Simulation summary

monoclinic Ti5NiPd2Si8 in Pm, no. 6
functional: MACE-MPA-0 (machine-learned potential)
compression modulus: 123 GPa

tetragonal AgCuIn4 in I422, no. 97
functional: GGA-PBE
compression modulus: 57 GPa

monoclinic NaSc2AgO4 in C2/m, no. 12
functional: GGA-PBEsol
compression modulus: 102 GPa

HfTi3Si3Ge in Pm
functional: PET-OMAD-S (machine-learned potential)
compression modulus: 141 GPa